{"compound": "cubic BAs", "space_group": "F4̄3m, #216", "system": "complex of arsenic on the boron site and arsenic on the boron site, minimum-energy configuration at every charge state", "method": "HSEsol", "remark": "not checked against measurements", "defect relaxation volume for q = 0 [Å3]": 32.1, "minimum dE_f/dε over defect orientations for biaxial tensile strain in the (001) plane, charge state 0 [meV/%]": -512, "maximum dE_f/dε over defect orientations for biaxial tensile strain in the (001) plane, charge state 0 [meV/%]": -340, "lowest slope of formation energy vs. tensile strain among defect orientations, uniaxial stress along [110], charge 0 [meV/%]": -253, "strain derivative of the defect formation energy for uniaxial stress along [110] (tensile strain positive), charge state 0, maximum over defect orientations [meV/%]": -117}
{"compound": "(101) surface of α-cristobalite SiO₂ bearing 2.4 trimethylsiloxy and 2.4 OH groups per square nanometer", "system": "surface C atom (bonded to 3 H, and to S of the adsorbate; 1.8 Å below the adsorbate-free surface's top heavy atom) beside reacted SOCl2 (turned into CH3Cl2OS (with CH3 from the slab, on Si)), surface coverage 0.61 nm⁻²", "method": "HSE06 ΔSCF on r2SCAN+rVV10 geometries", "remark": "its lab check passed, but had no case like this; one of several forms of this termination; other products may be lower", "C 1s binding energy (referenced to the vacuum level of the adsorbate-free surface, calibrated to one measured line) [eV]": 290.25}
{"compound": "monoclinic HfO₂", "space_group": "P2₁/c, #14", "system": "complex of oxygen-site sulfur and hafnium-site barium, charge +1, spin 1/2, on the O site with 3 Hf at a mean 2.08 Å, about C1 symmetry, nucleus: Ba with 7 O at 2.34 to 3.36 Å and 1 S at 2.84 Å, part of the defect, 2.84 Å from the atom with the most spin", "method": "r2SCAN on HSE06 geometries", "remark": "this charge is never the stable one", "atomic spin population (Voronoi partitioning) [electrons]": 0.024}
{"compound": "ligand redistribution WHCl₄(g) + AlH₃(g) → WH₂Cl₃(g) + AlH₂Cl(g)", "method": "ωB97X-D3(BJ)", "remark": "a structure keeps a stray imaginary mode", "length of the new tungsten–hydrogen bond in the first reaction product [Å]": 1.67, "first-product Mayer bond order for the newly created W–H bond": 0.92, "Hirshfeld atomic charge of tungsten in product 1 [e]": 0.44}
{"compound": "amorphous Ga2O3", "system": "one Ar atom, at one cell's bottleneck, in a ring of 5 Ga and 5 O atoms, centred 1.12 Å from the nearest atom of the undisturbed glass, closest contact Ar to O 2.57 Å", "method": "PBE0-D3(BJ) on r2SCAN+rVV10 geometries", "remark": "not checked against measurements; a learned potential made the glass; bonds of the glass change; a lower path may be missing", "activation energy of permeability (peak of the lowest-barrier path across the glass, gas-phase reference) [eV]": 4.23, "diffusion barrier (highest point on the lowest-barrier path through the glass, relative to the lowest-energy site) [eV]": 2.59}
{"compound": "zircon-type ZrSiO₄", "system": "complex of oxygen-site nitrogen and zirconium-site lanthanum, charge +1, spin 1/2, about C1 symmetry, nucleus: O with 1 Si at 1.61 Å, 1 Zr at 2.17 Å and 1 La at 2.29 Å, 4.84 Å from the atom with the most spin", "method": "PBEsol on HSE06 geometries", "remark": "a lower, rearranged state exists", "isotropic hyperfine interaction with the oxygen-17 nucleus [MHz]": -4.90, "electron–nuclear dipolar coupling constant T for ¹⁷O (A∥ = A_iso + 2T) [MHz]": -2.06, "eQV_zz/h at the ¹⁷O nucleus [MHz]": -2.55, "atomic spin population (Voronoi partitioning) [electrons]": 0.012}
{"compound": "chd adsorbed on Ru(0001) precovered with 1.3 dmbd per nm²", "system": "1.59 nm² cell, chd: 1,3-cyclohexadiene, dmbd: 2,3-dimethylbutadiene", "method": "optB88-vdW//rev-vdW-DF2", "remark": "the same calculation in rev-vdW-DF2 missed its lab check on clean surfaces; the clean surface's cell may differ in width", "ΔE_ads relative to the clean surface (positive = weaker adsorption) [eV]": 0.20}
{"compound": "A-La₂O₃", "system": "complex of lanthanum-site germanium and lanthanum-site germanium, charge -1, spin 1/2, about C1 symmetry, nucleus: La with 7 O at 2.30 to 2.93 Å, 3.82 Å from the atom with the most spin", "method": "DD-PBE0 on HSE06 geometries", "remark": "this charge is never the stable one; the isotropic part lacks core polarization", "isotropic hyperfine constant a_iso of ¹³⁹La [MHz]": 32.4, "b(¹³⁹La) (A∥ = a_iso + 2b) [MHz]": 2.53}
{"compound": "HfF* -> Hf* + F* on Hf/N-terminated HfN (100)", "method": "rev-vdW-DF2", "transition-state Hf–F bond length for the bond being broken [Å]": 3.51, "imaginary frequency of the transition state (magnitude, rigid slab) [cm⁻¹]": 92, "transition-state net Bader charge of the adsorbate [e]": -0.53, "ZPE difference between transition state and initial state [eV]": -0.01}
{"compound": "ordered Hf₀.₅Zr₀.₅O₂", "space_group": "Pc, #7", "system": "hafnium-site tungsten, polar orthorhombic phase, Hf and Zr in alternate (001) planes, charge -2, spin 1, about C1 symmetry, nucleus: Zr with 7 O at 2.04 to 2.27 Å, 3.42 Å from the atom with the most spin", "method": "DD-PBE0 on HSE06 geometries", "remark": "hardly checked against measurements for such a metal; this charge is never the stable one; the isotropic part is numerically unsure by about 3 MHz; the isotropic part lacks core polarization", "isotropic hyperfine parameter a for zirconium-91 [MHz]": -8.02}
{"compound": "molybdenum interstitial in amorphous La₂Si₂O₇", "system": "charge state +4, EF at midgap, averaged over the lowest-energy site of each cell", "method": "r2SCAN", "remark": "not checked against measurements; a learned potential made the glass", "E_sol (ref. bulk Mo) [eV]": 0.18, "solution energy referenced to the isolated Mo atom [eV]": -5.44}
{"compound": "gaseous NbCl4(OtBu)", "system": "name: (tert-butoxo)tetrachloroniobium", "method": "r2SCAN-D4//ωB97X-D3(BJ)", "remark": "not checked against measurements", "vertical ionization potential [eV]": 9.68, "E(neutral) − E(anion) with both at the neutral equilibrium geometry [eV]": 2.04, "adiabatic electron affinity Eea [eV]": 2.46, "vertical detachment energy (VDE) of the anion [eV]": 2.63}
{"compound": "orthorhombic YF₃", "space_group": "Pnma, #62", "system": "interstitial phosphorus, atoms exchanged with reservoirs of the pure elements", "method": "HSE06", "remark": "a lower state may be missing; not checked against measurements", "formation energy for EF in the middle of the band gap [eV]": 6.18, "equilibrium charge state for a mid-gap Fermi level [e]": 1, "E_f(q = +3, EF = E_VBM) [eV]": -8.86, "E_f(q = +1, EF = E_VBM) [eV]": 1.07, "E_f(q = 0, EF = E_VBM) [eV]": 6.70, "E_f(q = -1, EF = E_VBM) [eV]": 12.91}
{"compound": "the reaction CNH2* → NH2* + C* on Si-terminated Mo5Si3(110)", "method": "RPBE//rev-vdW-DF2", "Ea from the adsorbed reactant [eV]": 2.02}
{"compound": "AlN", "system": "aluminum-site lithium, charge +1, spin 3/2, about C3v symmetry, nucleus: Al with 4 N at 1.87 to 1.90 Å, 1.9 Å from the atom with the most spin, mean of 6 alike", "method": "HSE06", "remark": "the isotropic part lacks core polarization", "isotropic hyperfine parameter a for ²⁷Al [MHz]": -8.89, "axial part b of the aluminum-27 hyperfine interaction (A∥ = A_iso + 2b) [MHz]": 0.39}
{"compound": "InN(0001) surface with spectator H adatoms away from the reaction site", "system": "reaction N2H4(g) + CH3* → N2H3* + CH4(g) (exchange with a surface group; the molecule's H atom bonds to the surface group's C atom, and the rest of the molecule stays on the surface) at a surface In atom, 3/4 ML H, with an H-terminated In neighbour, 1.30 nm² supercell", "method": "r2SCAN+rVV10", "remark": "its electronic state is in doubt", "ZPE correction to the reaction energy, separated reactants → separated products [eV]": -0.05}
{"compound": "amorphous Si2N2O with 1.7 NH2, 3.4 OH and 3.4 NH per nm²", "system": "etch step (*NH)2(*O)Si(OH) + H2O(g) + H2O(g) → (*NH)2Si(OH)2 + *OH + H2O(g) (H2O breaking the Si-O back bond, with a second H2O as the proton's relay), at the Si that starts bonded to O at 1.62, O at 1.66, N at 1.70 and N at 1.73 Å, whose 1.66 Å bond breaks, 1.18 nm² cell", "method": "r2SCAN+rVV10", "remark": "not checked against measurements; its edge-sharing tetrahedra may be unusually reactive; one patch of a glass that a learned potential made; one site of one small amorphous model; the surface is metastable, as it has a lower form", "ΔE_rxn with reactants and products at infinite separation [eV]": -0.48, "relative energy of the adsorbed product state (separated reactants = 0) [eV]": -1.11, "desorption energy of the gas-phase product [eV]": 0.63}
{"compound": "gas-phase oxidative addition of CH₃CH₂I to CoH(PF₃)₃ to form CoH(C₂H₅)I(PF₃)₃", "method": "PBE0-D3(BJ)//ωB97X-D3(BJ)", "remark": "the same calculation in ωB97M-V missed its lab check on transition metals' reaction enthalpies; a species has a lower, rearranged form; the path may end in a higher isomer of the product; a species is a high-lying singlet, not what would really form", "ΔH of reaction at 298 K [kJ/mol]": -112.8}
{"compound": "NiSi", "space_group": "Pnma, #62", "system": "nickel-site beryllium, rich limits from the elemental reference phases or the onset of spontaneous vacancy formation, neglecting secondary compound phases", "method": "RPBE on r2SCAN geometries", "remark": "not checked against measurements", "dissolution energy of Be from bulk Be (Ni-rich) [eV]": 1.84, "dissolution energy of Be from bulk Be (Si-rich) [eV]": 0.92}
{"compound": "amorphous In-Zn oxide (In:Zn = 2:1)", "system": "O atom (bonded to 2 In and 2 Zn; 2.86 Å from the defect) at an O vacancy (charge +2; the missing O was bonded to 1 In and 3 Zn; nearest metals Zn at 1.8 Å, Zn at 2.0 Å, In at 2.7 Å, Zn at 2.7 Å and In at 3.3 Å)", "method": "r2SCAN", "remark": "such values missed their lab check; a learned potential made the glass", "¹⁷O quadrupole coupling constant (C_Q) [MHz]": 2.97, "asymmetry parameter η of the electric field gradient tensor": 0.49}
{"compound": "non-crystalline SnO₂", "system": "one Kr atom, lowest-energy interstitial site of one cell, centre 1.86 Å from the nearest pristine host atom, shortest contact with the host Kr···O 2.63 Å", "method": "PBE0-D3(BJ) on r2SCAN+rVV10 geometries", "remark": "not checked against measurements; a learned potential made the glass", "insertion energy (from the gas phase, negative when bound) [eV]": 3.00}
{"compound": "dissociation of adsorbed CH₂CH₂CO into adsorbed CHCH₂CO and H on Ir(100)", "method": "harmonic transition-state theory on rev-vdW-DF2", "remark": "this method missed its lab check on barriers", "log10(kf/s⁻¹) at 200 °C": 11.1, "log10(kf/s⁻¹) at 300 °C": 11.6, "log10(kf/s⁻¹) at 400 °C": 11.9, "log10 of the site-normalized backward rate constant in s⁻¹ at unit coverages, 300 °C": 7.5}
{"compound": "hydroxylated anatase TiO₂(001) surface (4.7 terminal OH/nm²)", "system": "surface O atom (bonded to 3 Ti, and to Hf of the adsorbate; 1.8 Å below the adsorbate-free surface's top heavy atom; one of 2 alike) beside intact adsorbed HfBr4, surface coverage 0.78 nm⁻²", "method": "r2SCAN+rVV10", "remark": "the real surface's full reconstruction is left out", "minimum O–Ti bond length [Å]": 2.03, "O-Ti bond length (max) [Å]": 2.18, "O–Hf bond length to the adsorbate [Å]": 2.19}
{"compound": "the reaction 1/4 [CuCl]4(g) + 1/2 HCOOH(g) → Cu(s) + 1/2 CO2(g) + HCl(g)", "method": "CCSD(T) with measured sublimation enthalpies", "reaction enthalpy ΔH at T = 298 K [eV]": 0.15}